Computed values

Compound  Space group  Functional  Remark  Excess enthalpy over a mechanical mixture of Imm2 InSbSeTe2 and Imm2 AsSbSeTe2 [meV/atom]
InAsSb2Se2Te4  Imm2  DFT-PBEsol  doubtful: the cell and its end members may not have kept one structure  28.18